Computed values

| Compound | Space group | System | Theory | Remark | Result |
|---|---|---|---|---|---|
| CdTe (cadmium telluride) | - | Vac(Cd)–F(Te) complex, lowest formation energy configuration for each q | DD-r2SCAN | not checked against measurements | lowest principal value of the elastic dipole (positive if it expands the crystal) (charge -1, Fermi level at the valence band top) -10.4 eV; middle principal value of the elastic dipole (positive if it expands the crystal) (charge -1, Fermi level at the valence band top) -6.4 eV; highest principal value of the elastic dipole (positive if it expands the crystal) (charge -1, Fermi level at the valence band top) -5.9 eV |
| non-crystalline In–Ga–Zn oxide with [In]:[Ga]:[Zn] = 3:2:1 | - | O atom (bonded to 1 In and 2 Ga; 2.64 Å from the defect) at an O vacancy with one H 2.4 Å away (charge -1; as H on metal; the missing O was bonded to 1 In, 1 Ga and 2 Zn; the metals nearest to the vacant site are In at 1.7 Å, In at 1.9 Å, Ga at 2.5 Å, In at 2.5 Å and In at 3.4 Å) | r2SCAN | not checked against measurements; a learned potential made the glass; it may ionize in a larger cell; metals trap two of the electrons, and in HSE06 such forms are almost never as stable as charge +1; without the cell's charged background, about 0.2 eV higher per unit of positive charge; with the core hole its sign may differ | initial-state O 1s binding-energy shift (relative to its element's mean in the defect-free film) 0.25 eV; initial-state O 1s binding-energy shift (relative to the same atom without the defect) 0.19 eV |
| the aqueous oxidation of the Ge-Si bond of GeH(OH)2-SiH3 (a cluster model of SiGe) by H2O2 with F⁻ | - | 3 further explicit waters, etchant at 1 mol/L, its parts already together, multistep oxidation | r2SCAN-D4/SMD//B3LYP-D4 | this method missed its lab check; no saddle was found, so a constrained structure stands in for it | Gibbs energy of the second transition state relative to the separated reactants (Ge-Si breaks, 25 °C) 33.1 kJ/mol; Gibbs energy of the third transition state relative to the separated reactants (Si-O forms and H transfer, 25 °C) 27.2 kJ/mol; Gibbs energy of the fourth transition state relative to the separated reactants (Si-F breaks and H transfer, 25 °C) 40.1 kJ/mol |
| Si-rich a-SiN:H with 13 at.% H (Si52N56H16 model) | - | reaction Si-N + HCl → Si-Cl + H-N of one molecule with one Si-N bond, at one 1.73 Å bond picked as typical, with the attacked Si bonded to 1 H, 2 N and 1 Si, and the leaving N to 3 Si at angles of 108° and 127° to the bond | r2SCAN on r2SCAN+rVV10 geometries | the same calculation in r2SCAN+rVV10 missed its lab check on reaction energies; the glass is a bond-switching model; the attacked bond doesn't fully break | reaction energy (from the free gas and the empty glass, negative if favourable) 1.26 eV |
| elementary step HCOOH* → COOH* + H* on Ru(0001) precovered with 1.9 cyclopentadienyl groups per nm² | - | surface cell area 1.59 nm² | rev-vdW-DF2 | this method missed its lab check on clean surfaces' barriers; any barrier to entering the layer is left out | energy of the transition state relative to the gas-phase reactant -0.57 eV |
| β-Ga2O3 | C2/m | Be on Ga's site next to Fe on Ga's site, charge -1, spin 5/2, on the Ga site with 4 O at a mean 1.84 Å and the Ga site with 6 O at a mean 2.00 Å, about C1 symmetry, nucleus: O with 2 Ga at 1.84 to 1.94 Å and 1 Fe at 1.94 Å, 1.94 Å from the atom with the most spin | HSE06 | - | net p spin on the atom (in its PAW sphere) 0.111 electrons |
| α-aluminium oxide | R-3c | Cu(i)–N(O) complex, charge +1, spin 1/2, about C1 symmetry, nucleus: Cu with 1 N at 1.90 Å, 5 O at 1.96 to 2.05 Å and 2 Al at 2.22 to 2.25 Å, part of the defect and with the most spin | DD-PBE0 on HSE06 geometries | - | net spin on the atom (in its Voronoi cell) 0.667 electrons |
| TiN(111) (1 ML NH on the next-layer N sites) | - | those unreacted N-H bonds that were held in place (5 per cell) around the step N-H* + MoO2Cl2 → N-MoO2Cl* + HCl, cell area 0.9 nm² | finite-field PBEsol | not checked against measurements; an idealized termination; the product may have lower forms; each bond is taken as a local mode | summed infrared intensity of their stretches (after the step, field normal to the surface) 18 km/mol |
| W diffusion along the Σ5 (001) twist GB in fcc Rh | - | - | PBEsol | the same calculation in r2SCAN missed its lab check | activation energy including any defect formation (along [310]) 2.48 eV; activation energy including any defect formation (along [-130]) 2.45 eV; activation energy in the easiest direction minus the bulk's -1.99 eV; activation energy in the easiest direction minus the bulk's, plus the segregation energy -2.17 eV |
| O-site Cl dopant in amorphous InGaZnO (In/Ga/Zn = 3/1/1) | - | original O-site coordination: 1 Ga + 2 In at 1.83, 2.07 and 2.20 Å, respectively | HSE06 (relaxed in HSE06) | a learned potential made the glass; not checked against measurements; one site in one model; one of its charges may have a lower form; includes a lasting rearrangement of the glass | transition level below conduction band (+1/-1) -1.37 eV |
| CH adsorbed on a silicon-terminated NbSi2(10-12) slab precovered with 2.0 nitrogen atoms per nm² | - | surface cell area 1.53 nm² | optB88-vdW//rev-vdW-DF2 | the same calculation in rev-vdW-DF2 missed its lab check on clean surfaces; the surface itself rearranges; the search may have missed a lower arrangement of the layer | formation energy (against CH4(g) and H2(g)) 0.72 eV; change in adsorption energy from the clean surface (positive if weaker) 0.00 eV |
| baddeleyite-type hafnium dioxide | - | N(i)–Ti(Hf) complex, q = +3 | r2SCAN | such values missed their lab check, which had only other elements | initial-state Hf 4f binding-energy shift from the perfect crystal (one atom 3.3 Å from the defect's centre) 0.82 eV; initial-state Hf 4f binding-energy shift from the perfect crystal (one atom 3.5 Å from the defect's centre) 0.42 eV; initial-state Hf 4f binding-energy shift from the perfect crystal (one atom 3.7 Å from the defect's centre) 0.68 eV; initial-state Hf 4f binding-energy shift from the perfect crystal (one atom 3.8 Å from the defect's centre) 0.49 eV |
| adlayer of OH on Al/Cu-terminated θ-CuAl2(101) | - | surface cell area 1.41 nm² | rev-vdW-DF2 | the surface itself rearranges; lies above a mixture of thinner and denser layers in rev-vdW-DF2 | work function (2.1 per nm²) 4.02 eV; mean Bader charge per adsorbate (2.1 per nm²) -0.91 e; work function (4.3 per nm²) 3.90 eV; mean Bader charge per adsorbate (4.3 per nm²) -0.92 e; work function (6.4 per nm²) 3.61 eV; mean Bader charge per adsorbate (6.4 per nm²) -0.91 e |
| WSi2 | I4/mmm | Cd migration by the interstitial mechanism | r2SCAN | not checked against measurements; may not be converged with the cell's size; a lower, disordered structure isn't counted | solution energy at the highest saddle (against bulk Cd) 9.45 eV |
| oxidative attack of H2O2 on the Ge–Si bond of the GeH2(SiH3)–SiH3 cluster model of SiGe in water | - | +1 explicit H2O, [etchant] = 1 M, multi-step oxidation mechanism | DLPNO-CCSD(T)/CBS//B3LYP-D4 plus ωB97M-V/SMD solvation | this method missed its lab check; the change with temperature is unreliable; ωB97M-V's barriers for Ge and SiGe are far above those from measured etch rates | log10 of the Eyring rate per bond in s⁻¹ (80 °C, 1 mol/L of etchant) -11.0 |
| otherwise H-terminated Si(110) | - | band of the bend of SiH bonded to three Si (4 modes per cell) beside the reacting site before the step Ge2H6(g) → GeH3* + GeH3* (at two bonded surface atoms (bare Si and bare Ge)), cell area 1.3 nm² | r2SCAN+rVV10 | - | harmonic wavenumber (intensity-weighted mean) 626 cm-1; harmonic wavenumber with D in place of H 468 cm-1 |
| amorphous Ga-Zn-O with Ga:Zn = 1:5 | - | O atom (bonded to 1 Ga and 3 Zn; 3.16 Å from the defect) at an O vacancy (charge +2; the missing O was bonded to 4 Zn; nearest metals Zn at 1.9 Å, Zn at 2.0 Å, Zn at 2.3 Å, Zn at 2.4 Å and Ga at 2.9 Å) | r2SCAN | such values missed their lab check; a learned potential made the glass | quadrupole coupling C_Q of ¹⁷O 5.07 MHz; field-gradient asymmetry η 0.07 |
| Mn monomer at an A step (square microfacet) on Hf(0001) | - | - | PBEsol | the same calculation in r2SCAN+rVV10 missed its lab check on barriers; a lower route may have been missed; functionals disagree on its spin | hopping barrier along the step's foot 0.658 eV |
| α-Ga2O3 (R-3c) with Cl on 2.08% of the O sites (1.3×10²¹ cm⁻³) | - | periodic array of neutral dopants, at the undoped r2SCAN lattice, no spin-orbit coupling | LAK on r2SCAN geometries | not checked against measurements | Fermi level above the conduction band edge (undoped host with as many electrons in jellium) 1.261 eV |
| wurtzite-structure AlN containing 12.5 at.% strontium and 12.5 at.% germanium relative to total cations | - | stress-free, one Al36Sr6Ge6N48 SQS, most favourable unconstrained ferroelectric reversal path identified in a cell of 48 f.u. | r2SCAN+rVV10 | - | volume per cation site (at the transition state) 23.30 Å³; c/a ratio (at the transition state) 1.621; theoretical band gap (at the transition state) 1.63 eV |
| reaction Ni(tmeda)Cl2* + H* → Ni(tmeda)Cl* + HCl* on Ni/Si-terminated NiSi(010) (axes b < a < c) | - | tmeda: tetramethylethylenediamine | optB88-vdW//rev-vdW-DF2 | this method puts whole depositions too far uphill | reaction energy (each species adsorbed separately) 0.87 eV |
| InP (indium(III) phosphide) | - | Vac(P)–Si(In) complex, lowest formation energy configuration for each q | HSE06 | - | change in formation energy at a hydrostatic volume change of -1.5% (charge 0) -183 meV; change in formation energy at a hydrostatic volume change of +1.5% (charge 0) 158 meV; change in formation energy at +2% biaxial strain in the (001) plane in the most favourable orientation (charge 0) 110 meV; change in formation energy at -1% strain under uniaxial stress along [110] in the most favourable orientation (charge 0) -161 meV; change in formation energy at +1% strain under uniaxial stress along [110] in the most favourable orientation (charge 0) -8 meV |
| fluorinated wurtzite ZnO(10-10) with 11.9 F/nm² | - | ligand transfer F* + CH3COOH → CH3COO* + HF, which hands CH3COO to a top Zn atom (originally bonded to 4 F and 1 O), 1.34 nm² surface cell | HSE06-D3(BJ)//r2SCAN+rVV10 | r2SCAN+rVV10 missed its lab check on barriers; a lower path may exist; the surface is metastable, as it has a lower form | activation barrier (from the adsorbed state) 0.55 eV; transition-state energy (relative to the separated reactants) -0.55 eV; reverse barrier (from the adsorbed products) 0.14 eV; overall barrier (largest rise from any state to a later one, desorption included) 0.84 eV |
| a-In-Ga-Zn-O (In:Ga:Zn = 4:1:1) containing an Cl_i defect | - | average over sites, Fermi energy at the conduction band bottom, with respect to ½Cl2 | HISS | a learned potential made the glass; not checked against measurements | formation energy (charge -1) -1.20 eV |
| initially bare Si-Co-Si-trilayer-terminated CoSi2(111) after adsorption of 3.6 I per nm² | - | reaction I(g) → I(surface), 1.10 nm² surface cell | RPBE//r2SCAN+rVV10 | not checked against measurements | mean reaction energy (from zero up to this coverage) -1.96 eV |
| gas-phase ligand exchange Cu(dmap)2 + Al(CH3)3 → Cu(dmap)(CH3) + Al(dmap)(CH3)2 | - | dmap: 1-dimethylamino-2-propoxide | transition-state theory with Eckart tunneling on ωB97M-V//ωB97X-D3(BJ) | not checked against measurements; overstated, as the saddle lies below the reactants; the pair may be trapped as a complex | log10 of the rate constant in cm³ molecule⁻¹ s⁻¹ (100 °C, high-pressure limit) -9.7; log10 of the rate constant in cm³ molecule⁻¹ s⁻¹ (200 °C, high-pressure limit) -10.8; log10 of the rate constant in cm³ molecule⁻¹ s⁻¹ (300 °C, high-pressure limit) -11.8; log10 of the rate constant in cm³ molecule⁻¹ s⁻¹ (400 °C, high-pressure limit) -12.4 |
| extra Ge atom in amorphous SiOₓ with x = 1.5 | - | EF = Eg/2 above the VBM | r2SCAN | not checked against measurements; the glass is a bond-switching model; no lower charge was tried | most stable charge state 0.00 e |
| amorphous In-Ga-Zn oxide (In:Ga:Zn = 2:3:1) | - | metal with a share of the trapped electrons at interstitial H (charge -1; with two electrons trapped on metals) | HSE06 ΔSCF on r2SCAN geometries | not checked against measurements; a learned potential made the glass; some sites may ionize in a larger cell; some sites aren't minima in HSE06; most sites include a lasting rearrangement of the glass; most sites are probably less stable than at charge +1 | scatter (1σ) of the core-level Ga 2p binding-energy shift (over 20 sites where that is Ga) 0.27 eV |
| clean AlN(10-10) surface | - | ordered monolayer of C6H6O (R-OH → RO* + H*, R = phenyl, H* on a surface anion), 3.24 × 10¹⁴ molecules/cm², 1 per cell | rev-vdW-DF2 | not checked against measurements | reaction energy per molecule (from the uncoated surface and the gas, negative if favourable) -3.91 eV; reaction energy per area (from the uncoated surface and the gas, negative if favourable) -12.7 eV/nm² |
| reaction of adsorbed Al(CH3CH(CH2)CH3)3 with adsorbed CuCl to Al(CH3CH(CH2)CH3)3Cl* + Cu* on η2 phase CuAl(001), Al/Cu-terminated, axes b < c < a | - | - | RPBE//rev-vdW-DF2 | a pose with a barely broken bond is lower; only an estimate, as no saddle converged | activation barrier from the separately adsorbed reactants 2.19 eV |
| Si2N2O | Cmc21 | Cr on Si's site, charge +1, spin 1/2, about C1 symmetry, nucleus: N with 1 Cr at 1.75 Å and 2 Si at 1.77 Å, 1.75 Å from the atom with the most spin | r2SCAN on HSE06 geometries | - | quadrupole coupling eQVzz/h of ¹⁴N 0.41 MHz; net spin on the atom (in its Voronoi cell) -0.067 electrons |
| aqueous cleavage of the Si-O bond of Si(OH)3-OB(OH)3⁻ (a cluster model of borosilicate glass) by HF with H3PO4 | - | 3 more waters included explicitly, 1 mol dm⁻³ etchant with its components already associated, proceeds associatively | LC-ωPBE-D3(BJ)/SMD//B3LYP-D4 | this method missed its lab check; the change with temperature is unreliable | log10 of the Eyring rate per bond in s⁻¹ (80 °C, 1 mol/L of preassociated etchant) 3.8; log10 of the Eyring rate per bond in s⁻¹ (160 °C, 1 mol/L of preassociated etchant) 5.4 |